Calculated properties

[r2SCAN+rVV10] bare Ru(0001), bis(cyclopentadienyl)ruthenium adsorbed, 1.01 nm² cell (remark: crowded by its periodic images; the adsorbed molecule has a nearly broken bond): adsorption energy for molecular (undissociated) adsorption, negative if favourable = -2.71 eV
[rev-vdW-DF2//r2SCAN+rVV10] clean TiN(100) surface, MoOF4 adsorbed on a full inhibitor layer of acetylacetone (enol) (bound by Hacac → C5H7O2* + ½ H2; 3.4 per nm²), 1.78 nm² surface unit cell (remark: not checked against measurements; its electronic state is in doubt; the adsorbed precursor is ionized, so this holds only at about one per cell): adsorption energy for molecular (undissociated) adsorption, negative if favourable = -1.43 eV
[r2SCAN+rVV10] amorphous SiO₂ film surface with an areal OH density of 4.1/nm², PH3 adsorbed, 1.45 nm² surface unit cell (remark: not checked against measurements; one patch of a glass that a learned potential made; the slab has a lower form): adsorption energy for molecular (undissociated) adsorption, negative if favourable = -0.48 eV
[optB88-vdW//r2SCAN+rVV10] bare W(110), MoO2Cl2 adsorbed on a full inhibitor layer of trimethoxy(propyl)silane (bound by Si(nPr)(OMe)3 → SiC5H13O2* + CH2O* + ½ H2; 2.0 per nm²), 1.48 nm² cell (remark: not checked against measurements; the adsorbed precursor is ionized, so this holds only at about one per cell; the reference layer relaxed to a lower form): adsorption energy for molecular (undissociated) adsorption, negative if favourable = -1.30 eV
[rev-vdW-DF2//r2SCAN+rVV10] clean (110) surface of molybdenum, bis(cyclopentadienyl)dihydridomolybdenum adsorbed on a full inhibitor layer of butanethiol (bound by BuSH → C4H9S* + ½ H2; 5.9 per nm²), less one molecule per cell,, 1.54 nm² surface unit cell (remark: not checked against measurements): adsorption energy for molecular (undissociated) adsorption, negative if favourable = -0.48 eV
[HSE06-D3(BJ)//r2SCAN+rVV10] β-Si₃N₄(0001) surface terminated with 6.0 OH nm⁻² and 6.0 NH nm⁻², methoxo(methyl)bis(methylcyclopentadienyl)hafnium adsorbed, 1.50 nm² surface unit cell (remark: not checked against measurements; the slab has a lower form): adsorption energy for molecular (undissociated) adsorption, negative if favourable = -1.18 eV
[rev-vdW-DF2//r2SCAN+rVV10] clean (111) surface of copper, Mo(CO)6 adsorbed, 0.88 nm² surface unit cell (remark: this method missed its lab check on desorption): adsorption energy for molecular (undissociated) adsorption, negative if favourable = -0.03 eV
[r2SCAN+rVV10] amorphous Al2O3 with 7.2 OH per nm², H2 adsorbed on a full inhibitor layer of butylphosphonic acid (bound by BuPO3H2 + OH* → PC4H10O3* + H2O; 5.4 per nm²), 1.11 nm² cell (remark: this method missed its lab check on layers' densities and losses; one patch of a glass that a learned potential made; the reference surface relaxed to a lower form; the slab has a lower form): adsorption energy for molecular (undissociated) adsorption, negative if favourable = -0.05 eV
[HSE06-D3(BJ)//r2SCAN+rVV10] bare a-HfO₂, tetrakis(ethylmethylamido)hafnium adsorbed, 1.19 nm² surface unit cell (remark: not checked against measurements; crowded by its periodic images; one patch of a glass that a learned potential made; the adsorbed molecule has a nearly broken bond): adsorption energy for molecular (undissociated) adsorption, negative if favourable = -3.93 eV